Simulation summary

| formula | symmetry | system | functional | remark | surface energy σ [J/m²] |
|---|---|---|---|---|---|
| Au4RhY5(110) surface | P4/mmm | d_slab = 9.9 Å | HISS | doubtful: it includes the strain energy of another functional's geometry | 1.1 |
| As2Mg2Y(10-11) surface | P-3m1 | d_slab = 13.1 Å | r²SCAN+D3(BJ)+SOC | doubtful: it includes the strain energy of another functional's geometry | 0.9 |
| Cs2Rb2OAt2 | I4/mmm | (100) surface, 11.3 Å film | HSE06 hybrid DFT | - | 0.1 |
| Al2La3Sn2(100) surface | Immm | d_slab = 11.0 Å | HSEsol | doubtful: it includes the strain energy of another functional's geometry | 1.2 |
| BiSbSe5Sn2(010) surface | Cm | d_slab = 11.7 Å | TM | doubtful: it includes the strain energy of another functional's geometry | 0.2 |
| CuO6Y3(110) surface | P-1 | d_slab = 11.5 Å | DFT (PBEsol) | - | 1.1 |
| Fe3Mn2(100) surface | C2/m | d_slab = 5.7 Å | PET-OMat-S (machine-learned potential) | - | 2.7 |
| Mo8NbW3(010) surface | Cmmm | d_slab = 9.4 Å | PET-OMAD-S (machine-learned potential) | - | 3.8 |